K2Au2I3Cl in Cm; DFT-HSE06 (remark: doubtful: it includes the strain energy of another functional's geometry); formation enthalpy: -1.0 eV atom⁻¹
LaFCl2 in P63/mmc; OFR2 (remark: doubtful: it includes the strain energy of another functional's geometry); formation enthalpy: -3.1 eV atom⁻¹
K2NaIrH6 in #225; DFT-r2SCAN; formation enthalpy: -0.5 eV atom⁻¹
CsClF in I4/mmm; TPSS; formation enthalpy: -1.8 eV atom⁻¹